Compound & System & Theory & Remark & Quadrupole coupling C_Q of ¹¹⁵In [MHz] \\
\hline
amorphous InGaZnO4 (cooled at 270 K/ps) & In atom (bonded to 5 O at 2.06 to 2.27 Å), defect-free, quenched sample 2 & LAK on r2SCAN geometries & such values missed their lab check, which had only other elements; a learned potential made the glass & 412 \\